DFT results

vdW-DF2 predicts that SiMe2Cl2 adsorbed on Ru(0001), with a quarter layer of O in hcp hollows (2×2) (coverage 0.99 per nm², intact) (remark: at best metastable, as a reacted form is lower in r2SCAN+rVV10) has a shortest Cl(adsorbate)-Ru(surface) bond length of 2.84 Å.

r²SCAN+rVV10 predicts that adsorbed PCl₃ on clean RuAl(110) (coverage 1.00 per nm², intact) (remark: at best metastable, as a reacted form is lower in r2SCAN+rVV10) has a shortest Cl(adsorbate)-Ru(surface) bond length of 2.46 Å, a shortest P(adsorbate)-Ru(surface) bond length of 2.14 Å and a maximum change in P–Cl bond length upon adsorption of 0.191 Å.